Simulation summary

Q: What does HSE06 give for CdCu2GeS3Se in Cm, monoclinic?
A: The median optical transition energy is 5.687 eV.

Task: estimate the HSE06 result for an AlCNNb(11-20) slab in P3m1, trigonal (d_slab = 6.4 Å).
Answer: computed energy band gap 0.85 eV

Q: What does PET-OMat-S (machine-learned potential) give for Ge3La3Pd in Imm2, orthorhombic?
A: The Hill-averaged shear modulus G_H is 23.88 GPa, the Young's modulus (Voigt–Reuss–Hill average) is 63.61 GPa, the Voigt-Reuss-Hill Poisson ratio ν_VRH is 0.332, the longitudinal wave velocity of the polycrystalline aggregate is 3.733 km/s, the transverse acoustic velocity v_T in polycrystalline form is 1.871 km/s and the θ_D from elastic constants is 211.5 K.

Q: What does PBEsol give for a CrGa3Ti4(100) slab in I4/mmm, tetragonal (d_slab = 6.4 Å)?
A: The computed energy band gap is 0.00 eV.

Task: estimate the vdW-DF-cx result for Ni3V in P6_3/mmc, hexagonal.
Answer: DOS within ~0.2 eV of E_F 0.871 states/eV per atom

Q: What does r2SCAN+SOC give for BiCu3Sn2 in P6_3/mmc, hexagonal?
A: The DOS within ~0.4 eV of E_F is 0.390 states/eV per atom.

Q: What does optB86b-vdW give for cadmium incorporated on the tungsten sublattice (CdW) in scheelite-type BaO4W (sublattice concentration 1/8)?
A: The total magnetic moment per cell is 4 μ_B and the largest on-site spin moment is 0.691 μ_B.

Q: What does PBEsol+DMFT give for CuOPd3 in Pm-3m, cubic?
A: The computed energy band gap is 0.00 eV.

Q: What does MACE-MPA-0 (machine-learned potential) give for K substituting for Ba in BaSi2 in P6/mmm (1 in 12)?
A: The energy of substitution is 1.32 eV.

Q: What does r2SCAN give for AlGeW in I4mm, tetragonal?
A: The V/N is 15.0 Å3/atom.

Task: estimate the optB88-vdW result for B2Ni3Pd in Pm, monoclinic.
Answer: DOS within ~0.4 eV of E_F 0.489 states/eV per atom

Task: estimate the N12 result for an Al4PtSi(10-10) slab in R-3m, rhombohedral (d_slab = 4.9 Å).
Answer: DOS within ~0.2 eV of E_F 0.217 states/eV per atom

Task: estimate the r2SCAN result for zinc incorporated on the copper sublattice (ZnCu) (next to 8 Al, 5 Cu and 1 Ni) in Al5CoCu2Ni2 in P4mm, tetragonal (sublattice concentration 1/8).
Answer: DOS within ~0.4 eV of E_F 0.308 states/eV per atom, spin polarization near E_F -0.04 % and largest on-site spin moment 0.830 μ_B

Task: estimate the PBEsol result for barium incorporated on the potassium sublattice (BaK) in K2Na2O4Th in C2/m, monoclinic (sublattice concentration 1/6).
Answer: energy of substitution -1.02 eV

Task: estimate the PBEsol result for Al2InPSb2 in Cm, monoclinic.
Answer: V/N 27.8 Å3/atom

Task: estimate the PBEsol result for a neutral Mg-on-Hf antisite in Mg2HfO4 in I41/amd (28-atom cell).
Answer: total magnetic moment per cell 1.999 μ_B and largest on-site spin moment 0.297 μ_B

Q: What does HSE06 give for a (110) thin film of IrSr2 (roughly 8 Å in thickness, outermost Ir sites occupied by Pt) (remark: doubtful)?
A: The DOS within ~0.2 eV of E_F is 0.493 states/eV per atom.

Task: estimate the r2SCAN result for Mo2TaW2 in R-3m, rhombohedral.
Answer: DOS within ~0.4 eV of E_F 0.430 states/eV per atom

Task: estimate the SOGGA11 result for SrMnF6 in R-3m.
Answer: magnetic moment per atom 0.38 μ_B/atom

Task: estimate the PBEsol result for AgO4PZn in I-4, tetragonal.
Answer: lowest zone-center optical phonon frequency (negative if imaginary) 70.19 cm^-1

Q: What does SOGGA give for the (010) surface of YPd6Zn5 in Cmmm (12.3 Å film)?
A: The DOS within ~0.2 eV of E_F is 0.437 states/eV per atom.

Task: estimate the PBEsol result for phosphorus incorporated on the sulfur sublattice (PS) (site 5 of 5) in Cd3S5Zn2 in R3m, rhombohedral (5% P doping) (remark: doubtful).
Answer: total magnetic moment per cell 0.340 μ_B and largest on-site spin moment 0.068 μ_B

Task: estimate the r2SCAN result for Nb.
Answer: DOS within ~0.4 eV of E_F 1.392 states/eV per atom

Q: What does BEEF-vdW give for a neutral zinc vacancy (VZn) in OTi3Zn in Cmcm, orthorhombic (30-atom supercell, referenced to the pure elements) (remark: doubtful: it includes the strain energy of another functional's geometry)?
A: The E_f is 2.05 eV.

Q: What does r2SCAN give for a Cl6InRbSn(11-20) slab in P312, trigonal (d_slab = 10.6 Å)?
A: The average nearest-neighbor distance ⟨d_NN⟩ is 2.580 angstrom, the film thickness (nucleus to nucleus) is 10.44 angstrom and the shortest interatomic distance is 2.357 angstrom.

Q: What does optB88-vdW give for a neutral C interstitial in Sr2MgIr4Ge3 in P-4m2 (30-atom cell, from the pure elements) (remark: doubtful: it includes the strain energy of another functional's geometry)?
A: The E_f is 2.01 eV.

Task: estimate the r2SCAN+rVV10 result for a Mn4RhTa5(101) slab in P4/mmm, tetragonal (d_slab = 11.8 Å).
Answer: magnetic moment per atom 0.37 μ_B/atom

Task: estimate the HSE06 result for a MgO2Zn(100) slab in P4/nmm, tetragonal (d_slab = 9.0 Å).
Answer: VBM depth below vacuum 5.56 eV

Q: What does vdW-DF3-opt2 give for platinum incorporated on the silver sublattice (PtAg) in AgCuSi2Sr in I-4m2, tetragonal (sublattice concentration 1/5)?
A: The DOS within ~0.4 eV of E_F is 0.352 states/eV per atom.

Q: What does PBEsol+SOC give for a freestanding sheet of MnNiS4 in C2/m, monoclinic (2-layer-thick film)?
A: The DOS within ~0.2 eV of E_F is 0.395 states/eV per atom, the largest on-site spin moment is 2.729 μ_B and the maximum absolute site-resolved orbital moment m_orb is 0.003 μ_B.

Task: estimate the LDA result for Rh2Pt5 in C2/m.
Answer: DOS within ~0.2 eV of E_F 1.880 states/eV per atom

Q: What does HSE06 give for NbRu3 in I4/mmm?
A: The DOS within ~0.2 eV of E_F is 0.767 states/eV per atom and the average v_F is 6.148 10⁵ m/s.